Computed values

Formula & Case & Method & Remark & C_Q (e²qQ/h) of ¹⁷O [MHz] \\
\hline
amorphous In$_2$O$_3$ & O atom (bonded to 4 In; 2.75 Å from the defect) at an O vacancy holding two H (charge 0; as two H on metals; the missing O was bonded to 4 In; nearest metals In at 2.1 Å, In at 2.4 Å, In at 2.7 Å, In at 2.8 Å and In at 3.5 Å) & LAK on r2SCAN geometries & such values missed their lab check; a learned potential made the glass; includes a lasting rearrangement of the glass & 3.57 \\